Calculated properties

HSE06+D3(BJ) gives monoclinic ordered GaInSe1.5Te1.5 (P2/m, No. 10) a calculated band gap of 0.00 eV. HSE06 hybrid DFT predicts that triclinic W2CoRh (P1, No. 1) (P1 ordering, 50% unlike pairs) has an electronic DOS in a window of about ±0.4 eV centered on the Fermi energy of 0.622 states/eV per atom.